* TiHfK₂S₄ [#10]: PET-MAD-S 1.6 (machine-learned potential) energy of mixing from KHfS2 and KTiS2 in the R-3m structure -15.57 meV/atom